Calculated properties

When a freestanding 0.56-nm-diameter nanowire oriented along the [100] direction of TiAl (titanium aluminide) (P4/mmm, tetragonal) (indexed on the four-atom cell, periodic unit of 6 atoms (Al3Ti3), 300 K, current along the nanowire) is calculated with RPBE on rescaled r2SCAN geometries (remark: not checked against measurements; functionals differ widely on its moments), the ballistic conductance is 1.48 G₀, the conductance per unit cross-section in the ballistic limit is 0.464 ×10¹⁵ S/m², the bulk-normalized ballistic conductance per area is 0.546, the CRTA conductivity divided by the bulk value at identical τ is 0.344 and the majority-spin fraction of the ballistic conductance is 33 %.